Calculated properties

r2SCAN+rVV10 predicts that an inhibitor layer of acetone (bound by acetone → C3H5O* + ½ H2) on bare Ru(0001) (1.57 nm² cell, 0.6 molecules per nm²) has a mean length of the C-Ru bonds to the surface of 2.29 Å, a mean length of the O-Ru bonds to the surface of 2.22 Å, a mean Bader charge of a molecule's largest adsorbed fragment of -0.61 e and a change in the cell's dipole moment from the uninhibited surface (positive if its positive end points outward) of 0.37 e Å.
optB88-vdW//rev-vdW-DF2 gives the reaction CHCC* → CH* + C2* on Si-terminated CoSi2(111) precovered with 16.1 Si per nm² (1.12 nm² cell) (remark: the same calculation in rev-vdW-DF2 missed its lab check on clean surfaces' barriers; the barrier may be too high, as the path starts above the reactants' lowest state; the surface itself rearranges) an activation barrier from the adsorbed reactant of 2.54 eV and an energy of the transition state less that on the clean surface, both relative to the gas of 1.85 eV.
DFT-r2SCAN predicts that an In atom (bonded to 5 O; 3.92 Å from the defect) at interstitial H (charge +1; as a hydroxyl; nearest metals Ga at 2.3 Å, Zn at 2.6 Å, Ga at 2.9 Å, In at 3.1 Å and Ga at 3.2 Å) in amorphous indium gallium zinc oxide with an atomic ratio of In:Ga:Zn = 2:2:1 (remark: not checked against measurements; a learned potential made the glass; includes a lasting rearrangement of the glass; without the cell's charged background, about 0.2 eV higher per unit of positive charge; with the core hole its sign may differ) has an initial-state In 1s binding-energy shift (relative to its element's mean in the defect-free film) of -0.06 eV and an initial-state In 1s binding-energy shift (relative to the same atom without the defect) of 0.04 eV.
harmonic transition-state theory on r2SCAN+rVV10//rev-vdW-DF2 predicts that the reaction MoH2Cp2* → MoH2(Cp)* + (Cp)* on Mo(110) precovered with 1.7 (Cp) per nm² (1.75 nm² cell) (remark: the same calculation in rev-vdW-DF2 missed its lab check on clean surfaces' barriers; the barrier may be far too high, as the path may not begin at the reactant's lowest pose; may be too fast, as any rise to the separated fragments isn't counted) has a log10 of the forward rate constant in s⁻¹ (200 °C) of 1.8, a log10 of the forward rate constant in s⁻¹ (300 °C) of 3.8, a log10 of the forward rate constant in s⁻¹ (400 °C) of 5.2 and a log10 of the reaction probability per collision from the gas (300 °C, if the layer doesn't block it) of 0.0.
HSE06 on r2SCAN geometries predicts that an H atom (neighbours Zn at 1.59 Å (which has 3 O), Zn at 1.88 Å (4 O); nearest O at 2.40 and 2.59 Å) at an O vacancy holding one H (charge -1; as H on metal; the missing O was bonded to 1 In and 3 Zn; nearest metals Zn at 1.5 Å, Zn at 1.7 Å, Zn at 1.8 Å, Zn at 2.6 Å and Zn at 2.9 Å) in a-InZnO (In:Zn = 1:3) (remark: such values missed their lab check, which had only other elements; a learned potential made the glass; metals trap two of the electrons, and in HSE06 such forms are almost never as stable as charge +1) has a quadrupole coupling C_Q of ²H of 0.082 MHz and a field-gradient asymmetry η of 0.07.
LAK on r2SCAN geometries predicts that a Ga atom (bonded to 5 O; 2.89 Å from the defect) at interstitial H (charge +1; as a hydroxyl; nearest metals Zn at 2.3 Å, Zn at 2.3 Å, Zn at 2.5 Å, In at 2.6 Å and Ga at 2.9 Å) in InGaZnO4 (amorphous) (remark: such values missed their lab check; a learned potential made the glass) has a quadrupole coupling C_Q of ⁷¹Ga of 17.9 MHz.
r2SCAN on r2SCAN+rVV10 geometries predicts that intact adsorbed InMe3 on amorphous Al2O3 bearing 7.2 OH groups per square nanometer (coverage 0.90 per nm²) (remark: one small patch, and a learned potential made the glass; the surface is metastable, as it has a lower form; at best metastable, as a reacted form is lower; a bond of the surface opens) has a shift of the vacuum level by the adsorbate (relative to the adsorbate-free surface) of 0.41 eV.
CCSD(T)//ωB97X-D3(BJ) gives the splitting of a free MoHF4 molecule into neutral MoHF3 and F fragments (remark: not checked against measurements) a bond dissociation energy at 0 K of 3.84 eV.